With DFT-r2SCAN, we obtain for HfTi2VO6 in R3 a density of 6.35 g/cm³, an energy above competing phases of 91 meV/atom, a cohesive energy of 6.85 eV/atom and a states at Fermi level of 0.11 per eV per atom.

With r2SCAN+rVV10, we obtain for K2La5In2Te6 in R-3m a density of 5.43 g/cm³, an energy above competing phases of 76 meV/atom, a cohesive energy of 4.38 eV/atom and a states at Fermi level of 0.38 per eV per atom.

With DFT (LDA), we obtain for the (0001) surface of Au5Bi2Sb4 in P-3m1 a surface energy of 0.43 J/m2.

With DFT-r2SCAN, we obtain for TlCd2O2(BO3) in P2/m a shear modulus of 37 GPa and a Young's modulus of 102 GPa.

Calculations on Ta36SnSi17C18 in P-6m2 with DFT-PBEsol yield a bulk modulus of 236 GPa.

With DFT-r2SCAN, we obtain for the V_Se (q = 0) defect in Sr3Si4Se in Pnma a change of the net moment by a vacancy of 0.00 μB.

With DFT-r2SCAN, we obtain for Li3As4O12 in P-1 (remark: the magnetic order is undecided) a net moment of 0.05 μB/atom.

With DFT-r2SCAN, we obtain for a (201) slab of LuSc2WRu4 in P4/mmm a work function of 4.11 eV.

Calculations on Ta2Co2GeSi in P2_1/m with DFT-r2SCAN yield a shear modulus of 132 GPa and a Young's modulus of 336 GPa.

Calculations on the V_O (q = 0) defect in Ba4O3 in R-3m with r2SCAN+rVV10 yield a change of the net moment by a vacancy of 0.00 μB.

Calculations on BiV2Te3I in P3m1 with r2SCAN+D4 yield a bulk modulus of 30 GPa.

With DFT-r2SCAN, we obtain for Co8Se3S13 in P1 a net moment of 0.33 μB/atom.